Calculated properties

monoclinic HfO2, Y_Hf–Y_Hf complex, charge -1, spin 1/2, about C1 symmetry, nucleus: O with 2 Hf at 2.00 to 2.09 Å and 1 Y at 2.17 Å, 2.82 Å from the atom with the most spin
functional: HSE06
remark: a lower, rearranged state exists
isotropic ¹⁷O hyperfine constant A_iso: -5.17 MHz
¹⁷O anisotropic HFCC A_aniso (A∥ = A_iso + 2A_aniso): -4.73 MHz
¹⁷O quadrupole coupling constant: 1.34 MHz
electric field gradient asymmetry parameter: 0.18
atomic spin population (Voronoi partitioning): 0.026 electrons
net s-electron spin within the atom's projector augmented-wave sphere: 0.001 electrons

corundum (Al2O3), F_O–Ge_Al complex, charge +1, spin 1/2, about C1 symmetry, nucleus: O with 3 Al at 1.85 to 1.98 Å and 1 Ge at 2.13 Å, 2.13 Å from the atom with the most spin
functional: r²SCAN on HSE06 geometries
remark: this charge is never the stable one; in a test radical the isotropic part was over 25% off the all-electron value
isotropic ¹⁷O hyperfine constant A_iso: -73.8 MHz
¹⁷O anisotropic HFCC A_aniso (A∥ = A_iso + 2A_aniso): -14.8 MHz

monoclinic ZrO2 (space group P2_1/c), N_O–Y_Zr complex, charge -1, spin 1/2, on the O site with 4 Zr at a mean 2.21 Å, about C1 symmetry, nucleus: O with 3 Zr at 2.13 to 2.24 Å and 1 Y at 2.29 Å, 2.81 Å from the atom with the most spin
functional: DD-PBE0 on HSE06 geometries
remark: this charge is never the stable one
isotropic ¹⁷O hyperfine constant A_iso: -4.66 MHz
¹⁷O anisotropic HFCC A_aniso (A∥ = A_iso + 2A_aniso): -3.77 MHz
¹⁷O quadrupole coupling constant: 1.10 MHz
atomic spin population (Voronoi partitioning): 0.020 electrons

HfZrO4 (space group Pc), La_Hf–Y_Hf complex, polar orthorhombic phase, Hf and Zr in alternate (001) planes, charge -1, spin 1/2, about C1 symmetry, nucleus: O with 1 O at 2.13 Å, 1 Hf at 2.19 Å, 2 Zr at 2.19 to 2.28 Å and 1 Y at 2.38 Å, 2.13 Å from the atom with the most spin
functional: HSE06
remark: this charge is never the stable one
isotropic ¹⁷O hyperfine constant A_iso: -69.5 MHz
¹⁷O anisotropic HFCC A_aniso (A∥ = A_iso + 2A_aniso): -61.9 MHz
¹⁷O quadrupole coupling constant: -6.17 MHz
electric field gradient asymmetry parameter: 0.35
atomic spin population (Voronoi partitioning): 0.379 electrons
net s-electron spin within the atom's projector augmented-wave sphere: 0.011 electrons